Calculated properties

| Crystal | Symmetry | Case | Theory | Remark | Defect formation energy [eV] |
|---|---|---|---|---|---|
| Hf2S3 | R-3 | neutral H interstitial, 30-atom cell, S-rich | PBEsol | doubtful: it relaxed to a cell whose proportions differ from the given one's by over 8% | 0.4 |
| tetragonal Cl2Cs | I4/mmm, tetragonal | Ar(i) (q = 0) center, 30-atom host supercell, Cl-rich regime | PET-OMat-S (machine-learned potential) | - | 0.3 |